Simulation summary

* hexagonal La2O3, Ti substituting for La (Ti_La), charge +2, spin 1/2, about Cs symmetry, nucleus: La with 7 O at 2.35 to 2.83 Å, 4.98 Å from the atom with the most spin, mean of 2 alike: PBEsol on HSE06 geometries (remark: the isotropic part lacks core polarization) A_iso(¹³⁹La) -0.74 MHz, anisotropic ¹³⁹La hyperfine coupling constant b (A∥ = a + 2b) 3.30 MHz